Formula  Theory  Binding energy of NH3 [kJ/mol]  Binding energy of H2O [kJ/mol]  Theoretical density [g/cc]  Pore-limiting diameter (PLD) [Å]
H-form Ge-GaPO4 (ATO)  Ours   (PBE-D3)  125  74.2  2.92  4.0